{"compound": "BaZnBe2O4", "space_group": "P-62c", "method": "DFT-HSE06", "calculated Eg^dir [eV]": 4.38, "calculated energy gap including spin-orbit interaction [eV]": 4.37}
{"compound": "AgCaScTe₃", "space_group": "Cmcm, orthorhombic", "method": "DFT-HSE06", "calculated Eg^dir [eV]": 1.24, "calculated energy gap including spin-orbit interaction [eV]": 0.78, "calculated SOC-corrected minimum direct gap [eV]": 0.99}
{"compound": "CuF₆Ni₂", "space_group": "P4₂/mnm, tetragonal", "method": "DFT-HSE06", "calculated Eg^dir [eV]": 4.15}
{"compound": "C₁₂H₁₀CdN₂O₄", "space_group": "I4₁22, tetragonal", "method": "DFT-HSE06", "calculated Eg^dir [eV]": 4.10, "calculated energy gap including spin-orbit interaction [eV]": 4.01}
{"compound": "Ca2CuF6", "space_group": "P42/mnm", "method": "DFT-HSE06", "calculated Eg^dir [eV]": 4.48}
{"compound": "Cl₆Pu₂Sc", "space_group": "C2/m, monoclinic", "method": "DFT-HSE06", "calculated Eg^dir [eV]": 0.44}
{"compound": "ordered InAs₀.₅P₀.₅", "space_group": "I-42d, tetragonal", "method": "GW (G₀W₀@r²SCAN)", "calculated Eg^dir [eV]": 0.89, "spectral weight of the quasiparticle peak at the VBM": 0.74, "quasiparticle renormalization factor Z at the CBM": 0.76, "calculated energy gap including spin-orbit interaction [eV]": 0.83, "calculated SOC-corrected minimum direct gap [eV]": 0.83}
{"compound": "S₇Sn₂U₂", "space_group": "Imm2, orthorhombic", "method": "DFT-r2SCAN", "calculated Eg^dir [eV]": 0.21, "calculated energy gap including spin-orbit interaction [eV]": 0.08}
{"compound": "As₂BrGd₅O₁₀", "space_group": "C2/m, monoclinic", "method": "DFT-r2SCAN", "calculated Eg^dir [eV]": 3.51}
{"compound": "KRbTe", "space_group": "Pnma, orthorhombic", "method": "DFT-HSE06", "calculated Eg^dir [eV]": 2.78, "calculated energy gap including spin-orbit interaction [eV]": 2.58, "calculated SOC-corrected minimum direct gap [eV]": 2.58}
{"compound": "Br₄HgIn₄", "space_group": "C2/m, monoclinic", "method": "DFT-HSE06", "calculated Eg^dir [eV]": 1.61, "calculated energy gap including spin-orbit interaction [eV]": 1.53, "calculated SOC-corrected minimum direct gap [eV]": 1.57}
{"compound": "NASICON-type O₁₂P₃RbSn₂", "method": "DFT-HSE06", "calculated Eg^dir [eV]": 5.70, "calculated energy gap including spin-orbit interaction [eV]": 5.71, "calculated SOC-corrected minimum direct gap [eV]": 5.71}